Simulation summary

## tetragonal V2BiLaO8 (I-4m2, tetragonal)
r2SCAN with spin–orbit coupling results
valence spin splitting: 23 meV
conduction spin splitting: 58 meV

## orthorhombic Al4Pt4Sc3 (Immm, orthorhombic)
r2SCAN results
nearest neighbours (Pt–Al): 2.51 Å
nearest neighbours (Sc–Pt): 2.91 Å

## orthorhombic VLi2Br4 (Cmmm, orthorhombic)
HSE06 results
sizes of the largest moments within atomic spheres (V): 2.59 μB

## monoclinic AuK2OH (P21/m, monoclinic)
r2SCAN results
electrons per atom (filled shells, H 1s): 0.3
band centre from the valence band top (filled shells, H 1s): -4.70 eV

## rhombohedral HgNa4P2 (R-3m, rhombohedral)
r2SCAN+rVV10 results
calculated least direct gap with spin-orbit coupling: 1.45 eV

## orthorhombic RhFe5Ta6 (Immm, orthorhombic)
r2SCAN results
site moments (Rh): 0.24 μB

## monoclinic TlKCs2O3 (C2/m, monoclinic)
r2SCAN with spin–orbit coupling results
valence spin splitting: 0.00 meV
valence spin splitting coefficient α: 0.00 eV Å
conduction spin splitting: 0.00 meV
conduction spin splitting coefficient α: 0.00 eV Å

## Ca2Au3ZnSi4 (P-4m2)
r2SCAN results
reflectance (450 nm): 48 %
reflectance (550 nm): 44 %
reflectance (633 nm): 44 %
reflectance (650 nm): 43 %

## orthorhombic AlTi2Hf3 (Cmmm, orthorhombic)
r2SCAN results
plasma frequency: 2.41 eV
rms Fermi velocity: 2.37 ×10⁵ m/s
resistivity times mean free path: 21.6 ×10⁻¹⁶ Ω m²
lowest plasma frequency: 1.81 eV
highest plasma frequency: 2.83 eV
resistivity times mean free path along best axis: 15.1 ×10⁻¹⁶ Ω m²

## cubic ZnPdScY (F-43m, cubic)
r2SCAN results
energy of formation: -0.6 eV/atom

## tetragonal SnPd5Ti (P4/mmm, tetragonal)
r2SCAN results
reflectance (450 nm): 62 %
reflectance (550 nm): 68 %
reflectance (633 nm): 69 %
reflectance (650 nm): 69 %

## tetragonal HgRb2SeBr6 (I4/mmm, tetragonal)
r2SCAN+rVV10 shifted to the HSE06 gap results
refractive index at long wavelengths: 2.43
electronic permittivity: 5.92
refractive index at 589 nm: 3.03
birefringence at long wavelengths: 0.124
birefringence at 589 nm: 0.690
onset of direct absorption at 1 per μm: 1.87 eV